Within hybrid DFT (HSE06), orthorhombic ordered Sc<sub>0.625</sub>Ga<sub>0.375</sub>N in Cmm2 is found to have a computed smallest direct gap of 2.213 eV and an energy relative to the P2/m order of -1.546 meV/atom.
Within HSE06+D3, C14H12Cl6Si2 in P-1 (+1% biaxial strain in the (001) plane) is found to have a computed smallest direct gap of 5.267 eV.
TiWO5 in Cm was studied in DFT (PBEsol), where its computed smallest direct gap equals 1.377 eV.
Within HSE06@PBE, trigonal BaAlGeH in P3m1 (+1.5% [0001] uniaxial strain) is found to have a computed smallest direct gap of 1.649 eV.
Within PBEsol+D3(BJ), monoclinic I<sub>2</sub>Br in C2 (uniaxial [100] strain of +1%, laterally clamped) is found to have a computed smallest direct gap of 1.497 eV.
Within revTPSS, CdPbMg2O4 in Pmm2 is found to have a computed smallest direct gap of 1.623 eV.
Within M05-2X, hexagonal SrSi<sub>4</sub>O<sub>9</sub> in P-6c2 (in the unit cell of BaSi<sub>4</sub>O<sub>9</sub>) is found to have a computed smallest direct gap of 9.342 eV.
Ti2SnPtS8 in P3m1 (-0.8% biaxial strain in the (0001) plane) was studied in MN15, where its computed smallest direct gap equals 2.842 eV.
monoclinic BeAs<sub>2</sub> in C2/c ((001) in-plane biaxial strain of -0.8%) was studied in hybrid DFT (HSE06), where its computed smallest direct gap equals 1.102 eV, its hole mass (harmonic mean over directions) equals 0.216 m_e, its energy relative to the unstrained cell equals 1.269 meV/atom and its mean in-plane stress, positive in tension equals -1.266 GPa.
Within hybrid DFT (HSE06), Ca3Sn2GeF18 in R32 (on the lattice of Sr3Sn2GeF18) is found to have a computed smallest direct gap of 7.511 eV and a median energy of the optical transitions of 15.75 eV.
tetragonal CaAg<sub>2</sub>SnSe<sub>4</sub> in I-42m (in the unit cell of CaAg<sub>2</sub>SnS<sub>4</sub>) was studied in GW (G0W0@r²SCAN), where its computed smallest direct gap equals 1.864 eV.
Measurements on MgGeP2 (sphalerite, F-43m) at ambient pressure find a band gap of 2.0 eV. Within DFT (PBEsol), chalcopyrite magnesium germanium diphosphide (at 6 GPa) is found to have a computed smallest direct gap of 0.975 eV.
Within r²SCAN0, tetragonal CsAgBr<sub>2</sub>Cl in I4/mmm (remark: doubtful) is found to have a computed smallest direct gap of 0.676 eV.
monoclinic ZrTi<sub>2</sub>Se<sub>6</sub> in C2/m ((001) in-plane biaxial strain of +1%) was studied in HSE06+D3(BJ) (remark: doubtful), where its computed smallest direct gap equals 0.501 eV.
monoclinic C<sub>12</sub>F<sub>8</sub>N<sub>4</sub>S<sub>2</sub> in C2/m (at 3 GPa) was studied in DFT (r2SCAN), where its computed smallest direct gap equals 0.540 eV.
Within hybrid DFT (HSE06), Sr10N4SeS3 in P1 (-3% biaxial strain in the (010) plane) is found to have a computed smallest direct gap of 1.823 eV, a hole mass (harmonic mean over directions) of 1.626 m_e, an energy relative to the unstrained cell of 16.09 meV/atom and a mean in-plane stress, positive in tension of -3.499 GPa.